Within SCAN, LaYSc2O6 [Pm] (pressure: 3 GPa) (remark: doubtful) is found to have a hole effective mass (harmonic mean over directions) of 2.295 m_0.
HfTi3CN [Amm2] (uniaxially strained by -3% along [100]) was studied in DFT-PBEsol, where its computed band-gap energy equals 0.0 eV.
Ni2Ag3Cu2Ga [Pmmm] (-2% (001) biaxial strain) was studied in vdW-DF-cx, where its density of states at the Fermi level equals 0.301 states/eV per atom.
Al2BN3 [P63mc] (pressure: 4 GPa) was studied in PET-MAD-S 1.6 (machine-learned potential), where its volume per atom equals 9 Å³ per atom.
Within DFT (LDA), HgMg3S2Se2 [P3m1] is found to have a volume per atom of 25 Å³ per atom.
Within rigid-ion Morse (force field), BaSrTi2O6 [Pm] (+2.4% biaxial strain in the (001) plane) (remark: doubtful) is found to have a strain energy per atom of 9.665 meV/atom and a mean in-plane normal stress in the tension-positive convention of 4.984 GPa.
Within PET-OMat-S (machine-learned potential), AlFeCo2 [P4/mmm] is found to have a bulk modulus K of 182 GPa.
YLuF6 [P2/m] was studied in PET-MAD-S 1.6 (machine-learned potential), where its E_form equals -4.4 eV/atom.
Experimentally, CdGeAs2 (I-42d) has a shear modulus of 28 GPa, a Young's modulus of 76 GPa, a Poisson's ratio of 0.32 and a longitudinal speed of sound of 3.78 km/s. cadmium germanium arsenide (CdGeAs2) [Aem2] was studied in PET-OMAD-S (machine-learned potential), where its VRH shear modulus G equals 23.54 GPa, its VRH Young's modulus equals 62.03 GPa, its frequency of the highest optical mode at Γ in the computed cell equals 268.9 cm⁻¹, its energy relative to the I-42d ordering equals 27.30 meV/atom, its ν_H equals 0.318 and its longitudinal sound velocity v_l (polycrystalline) equals 3.993 km s⁻¹.
Within DFT (LDA), InAlB2As4 [R3m] is found to have a DOS within ~0.2 eV of E_F of 0.062 states/eV per atom.
cubic SrHfO3 [Pm-3m] was studied in DFT-PBEsol, where its bulk modulus K equals 174 GPa.
Within DFT-PBEsol, ordered Sn0.25Si0.25Ge0.5 [P63mc] (+0.8% (0001) biaxial strain) is found to have a unit cell dimension a of 4.156 angstrom, a cell parameter along the c axis of 13.51 angstrom, a density ρ of 4.799 g/cc, a mean nearest-neighbour distance of 2.487 angstrom, a minimum first-shell distance around Ge of 2.430 angstrom and a longest Ge bond length in the first coordination shell of 2.637 angstrom.
In the lab, unstrained ZrSiO4 (amorphous) shows a band gap of 6.0 eV. zirconium orthosilicate (ZrSiO4) [P4/nbm] (+3% shear, axes [100] and [001]) was studied in HSE06@PBE, where its computed band-gap energy equals 5.5 eV.
Within DFT-PBEsol, ordered Mg0.25Zn0.75O [P3m1] ((11-20) plane strained biaxially by +2.4%, remaining dimensions unchanged) (remark: without LO-TO splitting) is found to have a highest Γ-point phonon frequency of 553 cm⁻¹.
Within GFN1-xTB (tight binding), GeSi5 [P3m1] is found to have a VRH shear modulus G of 44.38 GPa, a VRH Young's modulus of 113.0 GPa, a C11 of 149.2 GPa, a C12 of 53.86 GPa, a C13 of 46.13 GPa and a C33 of 156.5 GPa.
NBT (NaBiTi2O6) [R3] (uniaxially strained by +0.8% along [0001]) was studied in DFT (r2SCAN), where its volume per atom equals 12 Å³ per atom.
Within RPBE, InGa2AlO6 [Cm] is found to have a hole effective mass (harmonic mean over directions) of 3.087 m_0.
Ba3AlAs3 [Cmce] was studied in DFT-PBE, where its effective mass of electrons equals 0.62 m_0.
Within DFT-PBEsol, ordered Ga0.75Al0.25N [Cm] (uniaxially strained by -3% along [001]) is found to have a hole effective mass (harmonic mean over directions) of 0.528 m_0, a strain energy per atom of 9.367 meV/atom and an applied uniaxial stress (σ > 0 for tension) of -8.781 GPa.
Within PET-MAD-S 1.6 (machine-learned potential), Ge2Si3C3Sn2 [P3m1] (remark: doubtful: it includes the strain energy of another functional's geometry) is found to have an E_form of 0.4 eV/atom.
Within DFT (r2SCAN), rock-salt hafnium mononitride (remark: without LO-TO splitting) is found to have a highest Γ-point phonon frequency of 500 cm⁻¹.
Within DFT-PBE, wurtzite HgS [P63mc] (-3.6% uniaxial strain along [11-20]) is found to have a strain energy per atom of 4.813 meV/atom and an applied uniaxial stress (σ > 0 for tension) of -1.556 GPa.
BaPbTiO4 [I4mm] was studied in DFT-PBEsol, where its lowest zone-centre optic mode frequency (negative when imaginary) equals -104.5 cm⁻¹, its average high-frequency dielectric constant equals 6.608, its long-wavelength index of refraction (isotropic average) equals 2.571 and its n_e − n_o equals -0.135.
Hf2Sn2S7Se [Cm] was studied in SevenNet-l3i5 (machine-learned potential), where its bulk modulus K equals 36 GPa.
Within DFT (r2SCAN), Pb2ZrTiO6 [I4mm] (remark: doubtful: it relaxed to a cell whose proportions differ from the given one's by over 8%) is found to have a volume per atom of 13 Å³ per atom.
Within hybrid DFT (HSE06), In3GaTeSe3 [P3m1] (+2.4% (0001) biaxial strain) (remark: doubtful: the gap is so narrow that the bands may be crossed or inverted) is found to have a computed band-gap energy of 0.1 eV.
Within SevenNet-0 (machine-learned potential), rosiaite-type NiSb2O6 [P-31m] is found to have a volume per atom of 12 Å³ per atom.
Within WC, elpasolite cesium lithium yttrium chloride (remark: without LO-TO splitting) is found to have a highest Γ-point phonon frequency of 285 cm⁻¹.
Within PBE+D3(BJ), CuScCl2Br2 [Cm] is found to have a ⟨d_NN⟩ (Sc site, 6-fold coordination) of 2.583 angstrom.
MnFePtNi [Pmm2] (-1.5% (001) biaxial strain) was studied in DFT-PBEsol, where its DOS within ~0.4 eV of E_F equals 0.987 states/eV per atom and its highest spin magnetic moment among all atomic sites equals 3.389 μ_B.
Within DFT-PBE, CdHgZn2Te4 [Cm] (uniaxially strained by +2% along [010]) is found to have a longest Cd bond length in the first coordination shell of 2.855 angstrom and an average lateral strain of -0.589 %.
ordered RuGe0.5Si0.5 [P21] was studied in PET-OMat-S (machine-learned potential), where its volume per atom equals 14 Å³ per atom.